First-principles data

With PBE0-D3(BJ)//ωB97X-D3(BJ), we obtain for the gas-phase dissociative electron attachment e⁻ + ScCl2(NEt2) → ScCl2 + NEt2⁻ (remark: not checked against measurements) a 0 K thermochemical threshold energy of 3.30 eV.
Calculations on an ordered monolayer of the amine C8H19N (R-NH2 → RNH2*, R = octyl) on (111) face of bare aluminum (packing density 4.15 molecules/nm², 2 per supercell) with BEEF-vdW on rev-vdW-DF2 geometries (remark: not checked against measurements; a thicker slab binds a little more weakly) yield an average reaction energy per adsorbate (uncoated surface and gas as reference, negative = favourable) of -0.93 eV.
With optB86b-vdW on r2SCAN geometries, we obtain for a substitutional vanadium atom in osmium (Os) in P63/mmc (remark: not checked against measurements) a solution energy of V relative to bulk V of -0.86 eV.
With harmonic transition-state theory on rev-vdW-DF2, we obtain for the reaction HI* → H* + I* on Ru(0001) precovered with 1.9 (EtCp) per nm² (1.59 nm² cell) (remark: this method missed its lab check on clean surfaces' barriers; any barrier to entering the layer is left out) a log10 of the reactive sticking probability at 300 °C, assuming no blocking by the layer of 0.0.
With binary-encounter-Bethe (BEB) theory on G0W0 levels//ωB97X-D3(BJ), we obtain for gaseous CHFBr2 (name: dibromofluoromethane) (remark: not checked against measurements) an electron-impact TICS at 12 eV of 0.346 Å², an electron-impact TICS at 15 eV of 1.91 Å², an electron-impact TICS at 20 eV of 4.41 Å², an electron-impact TICS at 30 eV of 7.89 Å², an electron-impact TICS at 50 eV of 10.7 Å² and an electron-impact TICS at 70 eV of 11.2 Å².
With DD-PBE0 on HSE06 geometries, we obtain for Ca on Hf's site next to a vacancy of O in monoclinic HfO2 in P21/c (charge +1, spin 1/2, on the O site with 3 Hf at a mean 2.08 Å, about C1 symmetry, nucleus: O with 4 Hf at 2.14 to 2.24 Å, 2.71 Å from the atom with the most spin) (remark: this charge is never the stable one) a ¹⁷O Fermi contact term of -4.05 MHz, an A_dip(¹⁷O) (A∥ = A_iso + 2A_dip) of -4.03 MHz, a nuclear quadrupole coupling constant of ¹⁷O of -0.82 MHz and a net unpaired spin inside the atomic Voronoi polyhedron of 0.020 electrons.
With ωB97M-V/SMD//B3LYP-D4 with 12 explicit outer waters, we obtain for the aqueous equilibrium [Pd(C2H3O2)(H2O)3]⁺ ⇌ [Pd(C2H3O2)(OH)(H2O)2] + H⁺ (ligand, in any protonation state: acetate) (remark: this method missed its lab check; the method's mean absolute error on like measurements is 1.6 log units) a pKa (25 °C) of 4.8 and a standard molar Gibbs energy of reaction at 25 °C of 27.7 kJ mol⁻¹.
With HSE06 hybrid DFT, we obtain for N-vacancy defect near the interface between Si2N2O and Si(001) (layer: amorphous Si2N2O, distance from interface 1: 4.3 Å, bonded atoms: 3 Si) (remark: one site in one model; this method missed its lab check) a total mass-weighted displacement, +1/0 of 2.3 amu^½ Å.
With r2SCAN+rVV10, we obtain for the reaction Ni(CO)4 → Ni(CO)3* + CO (neutral ligand's displacement) on β-Si3N4(0001) terminated with 6.0 NH2 and 6.0 NH groups per nm² (in-plane supercell area 1.50 nm²) a ZPE correction to the activation barrier, relative to the adsorbed state of -0.07 eV, a ZPE contribution to the saddle-point energy relative to the separated reactants of -0.06 eV, a change in zero-point energy on adsorption, before reaction of 0.01 eV and a ZPE(separated products) − ZPE(separated reactants) of -0.04 eV.
With r2SCAN meta-GGA, we obtain for an O atom (bonded to 2 Ga and 1 Zn; 3.64 Å from the defect) at an O vacancy holding one H (charge +1; as H on metal; the missing O was bonded to 2 Ga and 1 Zn; nearest metals Ga at 1.7 Å, Zn at 1.8 Å, Ga at 3.0 Å, Zn at 3.3 Å and Ga at 3.5 Å) in amorphous Ga-Zn oxide (Ga:Zn = 2:1) (remark: not checked against measurements; a learned potential made the glass; without the cell's charged background, about 0.2 eV higher per unit of positive charge; with the core hole its sign may differ) a ΔEB(O 1s, initial state) with respect to the pristine-film O average of 0.07 eV and an initial-state O 1s core-level binding energy shift relative to the same atom in the defect-free structure of -0.06 eV.
Calculations on the MoOCl4/Ge(100) adsorption system, bare p(2×2) substrate with buckled dimers (adsorbed without dissociation, 0.78/nm²) with r2SCAN+rVV10 (remark: at best metastable, as a reacted form is lower in r2SCAN+rVV10) yield a surface deformation energy of 1.13 eV, a ΔE_def of the adsorbate of 0.96 eV, an interaction energy of adsorbate and substrate frozen in their adsorbed geometries of -4.71 eV, a non-local van der Waals contribution to the adsorption energy of -0.51 eV, a change in zero-point energy upon adsorption of 0.00 eV and a maximum harmonic frequency of the adsorbate of 1077 cm⁻¹.
Calculations on an O atom (bonded to 2 In and 1 Ga at 1.85 to 2.13 Å) (the lower in coupling of 2 such) in amorphous In-Ga-O with In:Ga = 1:1 (defect-free quenched configuration #8) with r2SCAN meta-GGA (remark: such values missed their lab check; a learned potential made the glass) yield a nuclear quadrupole coupling constant C_Q of ¹⁷O of 4.79 MHz and an EFG asymmetry parameter η of 0.40.
Calculations on AlI3(ads) → AlI2(ads) + I(ads) on Al/Cu-terminated θ-CuAl2(101) with optB88-vdW//rev-vdW-DF2 (remark: this method puts whole depositions too far uphill) yield a reaction energy with each species adsorbed separately of -0.08 eV.
Calculations on a WSe2 6-layer with stacking sequence AbA/BcB/AbA/CaC/BcB/CaC (stacking order: bottom → top, anions: uppercase) with r2SCAN+rVV10 (remark: not checked against measurements) yield a fraction of the VBM probability density in layer 6 from the bottom of 0.00 %, a conduction-band minimum (CBM) located 0.56 of the way from Γ to K, measured from the upper-surface vacuum level of -3.818 eV, a CBM weight on layer 1 from the bottom of 1 %, a CBM weight on layer 2 from the bottom of 4 %, a CBM weight on layer 3 from the bottom of 14 % and a CBM weight on layer 4 from the bottom of 31 %.
With HSE06 hybrid DFT, we obtain for interstitial H near the HfSiO4/Si(001) interface (interface 2, a-HfSiO4 on the lower Si(001) face, 0.2 Å into the HfSiO4, charge +1: bonded to 1 O, charge -1: bonded to 1 Si) (remark: one site in one model; its depth differs with its charge) a net spin magnetic moment in charge state +1 of 0.00 μ_B, a closest-neighbor bond length of the H atom, to O, charge state +1 of 0.980 Å and an IAO charge of the H atom, charge state +1 of 0.40 e.
With r2SCAN meta-GGA, we obtain for AlP:Sn (F-43m, N_Sn = 3.8×10²⁰ cm⁻³, 1.56% of Al sites) (neutral impurities periodically arranged on sites of -43m symmetry, cell dimensions from r2SCAN for the undoped crystal) (remark: not checked against measurements) an avg. NN bond length at the Sn atom of 2.505 Å, a Sn off-center displacement of 0.00 Å and an average nearest-neighbor distance of the replaced atom in the undoped crystal of 2.372 Å.
With DFT (PBEsol), we obtain for diffusion of the interstitial O along the Σ9 (221)[1-10] symmetric tilt grain boundary in CsCl-type RuAl (remark: not checked against measurements) a defect segregation energy, E_seg, from the RuAl bulk to the boundary (negative for attraction) of -1.31 eV.
With r2SCAN meta-GGA, we obtain for an additional Cl atom in a-W2N (in one cell, at the highest saddle of the easiest endless path, with nearby atoms W 2.38, W 2.39, W 2.46, N 2.54, N 2.58, N 2.63, W 2.84, W 2.89, W 2.97 Å away) (remark: a learned potential made the glass; no mode is imaginary here, as the unstable one also moves the host) a wavenumber of the lowest of three localised chlorine modes in a rigid host of 128 cm⁻¹, a vibrational wavenumber of Cl in the frozen host (intermediate of three modes) of 330 cm⁻¹ and a ν_max of the three Cl modes (host fixed) of 405 cm⁻¹.
Calculations on a pair made of a B substitutional on Ga and a Li substitutional on Ga in gallium nitride (GaN) (spin magnetic moments of 1 and 0 μB in charge states -1 and -2, respectively) with HISS (remark: such values missed their lab check) yield a vertical emission energy for radiative capture of an electron by the defect in charge state -1 of 1.26 eV, a vertical electron photoionization energy of the defect in charge state -2 of 3.14 eV, an Eem for hole capture at q = -2 (vertical, if radiative) of 0.92 eV and a vertical optical transition energy for hole ionization at q = -1 of 2.80 eV.
With r2SCAN+rVV10, we obtain for the reaction O-Ga(NMe2)2* + NH3 → O-Ga(NH2)(NMe2)* + HNMe2 (co-reactant's ligand exchange; following O-H* + Ga(NMe2)3 → O-Ga(NMe2)2* + HNMe2; the grafted Ga is bonded to one O and one OH of the surface) on α-cristobalite SiO2(101) at a hydroxyl coverage of 4.9 nm⁻² (one OH per silanol Si) (A_cell = 1.63 nm²) (remark: includes a rearrangement of the surface) a ZPE contribution to the adsorption energy of the intact reactant of 0.13 eV.
Calculations on sphalerite-type AlN with Mg and Sn occupying 8.33% and 8.33% of the cation sublattice, respectively (unstressed, disorder represented by a single Al40Mg4Sn4N48 quasirandom cell) with DFT (PBEsol) (remark: not checked against measurements) yield an energy referenced to the wurtzite polymorph of 28.1 meV per formula unit.
With HSE06 hybrid DFT, we obtain for Ga on Hf's site next to a vacancy of O in HfZrO4 in Pc (polar orthorhombic phase, Hf and Zr in alternate (001) planes, charge 0, spin 1/2, on the O site with 2 Hf and 1 Zr at a mean 2.11 Å, about C1 symmetry, nucleus: O with 1 Hf at 2.03 Å, 1 Ga at 2.05 Å and 1 Zr at 2.15 Å, 2.05 Å from the atom with the most spin) (remark: this charge is never the stable one) an integrated p spin density inside the atomic PAW sphere of 0.061 electrons.
Calculations on a pair made of a Li substitutional on Ga and a Zr substitutional on Ga in β-gallium oxide (charge +1, spin 1, on the Ga site with 4 O at a mean 1.84 Å and the Ga site with 6 O at a mean 2.00 Å, about C1 symmetry, nucleus: Zr with 6 O at 2.03 to 2.17 Å, part of the defect, 4.85 Å from the atom with the most spin) with DD-PBE0 on HSE06 geometries (remark: the isotropic part lacks core polarization) yield a ⁹¹Zr anisotropic hyperfine coupling constant b (A∥ = a + 2b) of -0.05 MHz.
With ωB97M-V/SMD//B3LYP-D4, we obtain for the reaction in which aqueous H2O2 retains its O–O bond while splitting the Zr–N bond of a Zr(OH)3-NHZr(OH)3 cluster mimicking an oxidized zirconium nitride surface (pathway with the entering group first bound to the metal, at 1 M etchant with 3 more explicit waters) (remark: this method missed its lab check; in ωB97M-V/SMD it lies below a neighboring minimum, so is no barrier from that side; includes the metal's uptake of water; the metal may hold too few waters; forms with a further bridge, which can be much lower, were left out) a relative Gibbs energy of the third transition state (hydrogen transfer, 25 °C, separated reactants = 0) of -160.6 kJ mol⁻¹.
With r2SCAN+rVV10, we obtain for the reaction Al-O + H2 → Al-H + H-O of one molecule with one Al-O bond in vitreous Al2SiO5 (one bond chosen for a low-lying TS, d(Al–O) = 1.92 Å, ∠Al–O–Al = 124° and 127° from this bond, 5 O on the attacked Al, 3 Al on the leaving O) (remark: this method missed its lab check on reaction energies; a learned potential made the glass; the search is unsure in glasses with a metal) an overall reaction energy from the free gas molecule and guest-free glass to the product (negative if downhill) of 0.53 eV.
Calculations on polar orthorhombic Hf0.5Zr0.5O2 (space group Pca2_1) with 3.12% of the cations replaced by Mg and 3.12% by W (cell relaxed to zero stress, single Hf15Zr15MgWO64 SQS, all units switched together via the tetragonal structure) with HSE06 on r2SCAN+rVV10 geometries (remark: the tetragonal structure is no minimum here, so the path may pass by others) yield a calculated energy band gap (at the transition state) of 4.2 eV.
Calculations on Al_Mg-doped MgZnO2 (Pmc21) at 6.25% site fraction, 1.3×10²¹ Al/cm³ (neutral dopants arranged periodically in an ordered alloy, fixed undoped r2SCAN cell, without spin-orbit interaction) with LAK on r2SCAN geometries (remark: the same calculation in HSE06 missed its lab check) yield a calculated change in Eg on adding as many electrons to the undoped host in jellium of -0.011 eV, a shift of the absorption edge to higher energy in the dopant-free host with the same number of extra electrons in jellium of 1.085 eV, an optical effective mass of the undoped host with the same number of electrons added in a jellium background of 0.504 m_0 and a bare free-carrier plasmon energy of the impurity-free host with the same number of added electrons in jellium of 1.90 eV.
Calculations on Zr on Nb's site in Nb2N in P-31m (rich limits set by the pure elements or spontaneous vacancies, ignoring other compounds) with optB86b-vdW on r2SCAN geometries (remark: not checked against measurements) yield a heat of solution of bulk zirconium at the Nb-rich limit of -0.55 eV and a heat of solution of bulk zirconium at the N-rich limit of -2.13 eV.
With ωB97M-V//r2SCAN+rVV10, we obtain for the reaction Al* + 3 F* + 2 HCOOH(g) → Al vacancy + AlF(HCOO)2(g) + 2 HF(g) at a top Al atom (originally bonded to 5 F) on α-AlF3 (11-20) (1.39 nm² slab cell) (remark: r2SCAN+rVV10 missed its lab check on which materials etch) an overall reaction energy per removed atom of 3.84 eV.
With PBEsol on r2SCAN geometries, we obtain for Pt on Ti's site in TiSi2 in Cmcm (rich limits set by the pure elements or spontaneous vacancies, ignoring other compounds) (remark: not checked against measurements) a heat of solution of bulk platinum at the Ti-rich limit of 2.74 eV and a heat of solution of bulk platinum at the Si-rich limit of 0.72 eV.
Calculations on the aqueous cleavage of the Si-O bond of Si(CH3)(OH)2-OSiH3 (a cluster model of a low-k organosilicate) by acetic acid (3 further explicit waters, etchant at 1 mol/L, associative path) with r2SCAN-D4/SMD//B3LYP-D4 (remark: this method missed its lab check) yield a free energy of the pre-reaction complex with respect to the isolated reactants at 25 °C of 9.4 kJ mol⁻¹, a free energy of TS1 (Si–O formation with H transfer) relative to the isolated reactants at 25 °C of 72.3 kJ mol⁻¹, a free energy of the adduct intermediate relative to the isolated reactants at 25 °C of 76.7 kJ mol⁻¹, a free energy of the second transition state (Si–O bond breaking) relative to the isolated reactants at 25 °C of 82.3 kJ mol⁻¹ and a Gibbs free energy change from the separated reactants to the product complex at 25 °C of 42.9 kJ mol⁻¹.
Calculations on AlSb:Be (F-43m, [Be] = 1.1×10²¹ cm⁻³, 6.25% of the Al sublattice) (without spin-orbit coupling, r2SCAN+rVV10 cell size and shape kept as before doping, periodically spaced neutral dopants) with LAK on r2SCAN geometries (remark: not checked against measurements) yield a Fermi level depth below the valence band maximum (undoped host, rigid-band approximation, same hole concentration) of 0.281 eV and a g(EF) of the undoped host in the rigid-band model at equal hole concentration of 6.1e+21 per eV per cm³.